First-principles data

## Sn<sub>2</sub>Ge (space group P4<sub>2</sub>/ncm), temperature: 300
Boltzmann equation in the hybrid HSE06 results
mean lattice thermal conductivity at 300 K by the Boltzmann equation in HSE06: 16.85 W/(m K)
lattice thermal conductivity in its worst direction at 300 K by the Boltzmann equation in HSE06: 15.18 W/(m K)
ratio of the best direction's lattice thermal conductivity to the worst's at 300 K by the Boltzmann equation in HSE06: 1.17
mean width of the phonons, as a share of their frequency, in HSE06 at 300 K: 0.7 %

## ReOs<sub>2</sub>Al<sub>3</sub>Ge<sub>2</sub> (space group P4/mmm)
r²SCAN results
volume: 14 Å³ per atom